ZnSrSi (P-6m2, hexagonal) by r2SCAN meta-GGA => density of states within about 0.2 eV of the Fermi energy 0.326 states/eV per atom, mean Fermi velocity ⟨vF⟩ 4.218 10⁵ m/s, arithmetic mean of the Voigt and Reuss shear moduli 41.73 GPa, E_Hill 99.89 GPa, single-crystal elastic constant C11 133.8 GPa, single-crystal elastic constant C12 31.10 GPa
AlAu2Zr (P6_3/mmc, hexagonal) by LAK => density of states within about 0.2 eV of the Fermi energy 0.482 states/eV per atom
Sb2CuTe4 (P3m1, trigonal) by r2SCAN meta-GGA => density of states within about 0.2 eV of the Fermi energy 0.436 states/eV per atom
Cu3Ta (Fm-3m, cubic) by AM05 => density of states within about 0.2 eV of the Fermi energy 0.362 states/eV per atom, mean Fermi velocity ⟨vF⟩ 4.627 10⁵ m/s
Ag2AuPt (R-3m, rhombohedral) by DFT (PBEsol) => density of states within about 0.2 eV of the Fermi energy 0.339 states/eV per atom, mean Fermi velocity ⟨vF⟩ 9.541 10⁵ m/s
Cu3AsS4 (P-43m, cubic), under biaxial strain of +2% in the (111) plane by BEEF-vdW => density of states within about 0.2 eV of the Fermi energy 0.469 states/eV per atom, energy relative to the unstrained structure 5.316 meV/atom, mean in-plane stress (negative in compression) 2.208 GPa
TaC2 (P6/mmm, hexagonal), in the TaB2 lattice by vdW-DF-C09 => density of states within about 0.2 eV of the Fermi energy 0.469 states/eV per atom, mean Fermi velocity ⟨vF⟩ 8.068 10⁵ m/s
Al5CuNi2 (Imm2, orthorhombic) by HSE06 hybrid DFT => density of states within about 0.2 eV of the Fermi energy 0.307 states/eV per atom
Mo3Zr3Ge2Si (P-62m, hexagonal), in the Zr3Ru3Ge2Si lattice by r²SCAN+rVV10 => density of states within about 0.2 eV of the Fermi energy 0.983 states/eV per atom
ZrAgNO (P4/mmm, tetragonal) by optB88-vdW => density of states within about 0.2 eV of the Fermi energy 0.236 states/eV per atom, mean Fermi velocity ⟨vF⟩ 6.038 10⁵ m/s
NiPdGe2 (P4mm, tetragonal) by DFT (PBEsol) => density of states within about 0.2 eV of the Fermi energy 0.305 states/eV per atom, mean Fermi velocity ⟨vF⟩ 6.275 10⁵ m/s
TiNi4Au (F-43m), at 5 GPa by DFT-LDA => density of states within about 0.2 eV of the Fermi energy 0.640 states/eV per atom
Pd3Fe3Mn2 (R-3m, rhombohedral) by r2SCAN meta-GGA (remark: not the ground state) => density of states within about 0.2 eV of the Fermi energy 0.524 states/eV per atom, degree of spin polarisation around EF -47.06 %, largest atomic spin magnetic moment 3.813 μB
Hf5Mn4Cu (P4/mmm), +1.2% uniaxial strain along [110] by DFT (PBEsol) (remark: doubtful) => density of states within about 0.2 eV of the Fermi energy 1.061 states/eV per atom, largest atomic spin magnetic moment 0.911 μB, energy relative to the unstrained structure 0.929 meV/atom
Ni2SiGe (Fm-3m) by r2SCAN meta-GGA => density of states within about 0.2 eV of the Fermi energy 0.368 states/eV per atom, mean Fermi velocity ⟨vF⟩ 6.625 10⁵ m/s
CuIr2Zr2 (C2/c, monoclinic) by HSE06 hybrid DFT (remark: doubtful: it relaxed to a cell whose proportions differ from the given one's by over 8%) => density of states within about 0.2 eV of the Fermi energy 0.612 states/eV per atom
NiPtIr2Si4 (Amm2, orthorhombic), in the Co2PtNiSi4 lattice by OFR2 => density of states within about 0.2 eV of the Fermi energy 0.312 states/eV per atom
VNi3Se4 (P-42m), +1% biaxial strain in the (001) plane by r2SCAN meta-GGA => density of states within about 0.2 eV of the Fermi energy 1.030 states/eV per atom, energy relative to the unstrained structure 0.907 meV/atom, mean in-plane stress (negative in compression) 0.745 GPa
GaAu6Pd (I4/mmm, tetragonal) by LDA (VWN) => density of states within about 0.2 eV of the Fermi energy 0.309 states/eV per atom
hafnium lead carbide MAX phase by HSE06 hybrid DFT => density of states within about 0.2 eV of the Fermi energy 0.278 states/eV per atom
PdCoRhV (Pmmm, orthorhombic) by MS-PBEl (remark: doubtful) => density of states within about 0.2 eV of the Fermi energy 0.556 states/eV per atom, mean Fermi velocity ⟨vF⟩ 3.549 10⁵ m/s, degree of spin polarisation around EF -80.05 %, largest atomic spin magnetic moment 1.699 μB
In5RuU (P4/mmm, tetragonal) by HSEsol (remark: not the ground state) => density of states within about 0.2 eV of the Fermi energy 0.323 states/eV per atom, degree of spin polarisation around EF -2.39 %, largest atomic spin magnetic moment 2.555 μB
Fe3GeO4 (I-42m), on the lattice of Cu3GeO4 by r²SCAN+rVV10 => density of states within about 0.2 eV of the Fermi energy 0.495 states/eV per atom, degree of spin polarisation around EF -88.64 %, largest atomic spin magnetic moment 3.351 μB
NiAs-type niobium monosulfide by WC => density of states within about 0.2 eV of the Fermi energy 0.675 states/eV per atom, mean Fermi velocity ⟨vF⟩ 5.122 10⁵ m/s